Simulation summary

Al-site Si at the [1-10] symmetric tilt Σ3 (112) grain boundary in CsCl-type RuAl (most favorable segregation site, 1 solute per 0.87 nm²) was studied in r²SCAN (remark: the host has moments that may be an artifact), where its minimum Si-Ru distance from the solute equals 2.50 Å, its minimum Si-Al distance from the solute equals 2.96 Å, its Bader partial charge of the Si impurity atom equals 0.58 e and its Voronoi volume V_V of solute Si equals 12.8 Å³.